DFT results

PET-OMat-S (machine-learned potential) gives Hg5S2Se2Te (C222) a shear modulus (Hill average) of 14.74 GPa, a Young's modulus (Hill average) of 39.56 GPa, a highest zone-centre vibration of the computed cell of 239.1 cm⁻¹, an energy relative to the Imm2 order with 29% unlike pairs of -0.287 meV/atom, a Poisson's ratio (Hill average) of 0.342 and a longitudinal speed of sound in a polycrystal of 2.881 km/s.

GFN1-xTB (tight binding) gives NaAg$_{4}$Cl$_{5}$ (C2/m) a shear modulus (Hill average) of 8.51 GPa and a Young's modulus (Hill average) of 23.75 GPa.

PET-OMat-S+D3(BJ) (machine-learned potential) gives MoSeTe (P63mc) a shear modulus (Hill average) of 38.87 GPa, a Young's modulus (Hill average) of 94.51 GPa, an elastic constant C11 of 162.2 GPa, an elastic constant C12 of 33.69 GPa, an elastic constant C13 of 16.72 GPa and an elastic constant C33 of 76.88 GPa.

r²SCAN predicts that Ga$_{3}$As$_{2}$Sb (I-4m2) has a shear modulus (Hill average) of 41.90 GPa, a Young's modulus (Hill average) of 103.8 GPa, an elastic constant C11 of 129.4 GPa, an elastic constant C12 of 22.79 GPa and an elastic constant C13 of 46.37 GPa.